DFT results

## O interstitial defect in amorphous InGaZnO4, at a site where it rests at charge 0 as a peroxide ion, with O bonded to Ga at 1.91 Å, In at 2.63 Å, and O bonded to In at 2.17 Å, In at 2.24 Å
HSE06 (relaxed in HSE06) results
remark: a learned potential made the glass; not checked against measurements, and a related check on crystals missed; the RPA puts such levels lower in energy; one site in one model; includes a lasting rearrangement of the glass
Ec − ε(2-/0): 1.05 eV